First-principles data

At the EAM (force field) level, Pd2Au8Ag [C2/m] (remark: without LO-TO splitting) shows a highest optical phonon frequency at Γ of 147 cm-1.

At the PBEsol level, neutral V_In (site 5 of 5) in In5GaP4Sb2 [P3m1] (36-site supercell) (remark: doubtful: the moment doesn't fit the electron count, so bands are partly filled on this k-mesh) shows a cell spin magnetic moment of 0.555 μ_B and a max. atomic spin moment ms of 0.139 μ_B.